DFT (PBEsol) predicts that Rb₂BiSbO₄ (space group No. 5) (uniaxially strained by +3% along [100]) has a cell volume per atom of 21 Å3/atom.

r²SCAN+D3(BJ) gives MgSnP₂O₈ (space group No. 12) (remark: doubtful) a hole effective mass (harmonic mean over directions) of 2.046 mₑ.

WC predicts that rock-salt TiC (space group Fm-3m) (+0.5% uniaxial strain along [110]) has a mean density of states in a window of roughly ±0.2 eV centred on EF of 0.152 states/eV per atom and an average Fermi velocity of 5.546 10⁵ m/s.

DFT (PBEsol) gives stannite CZTSe a highest zone-center phonon frequency of the computed cell of 223.3 cm-1.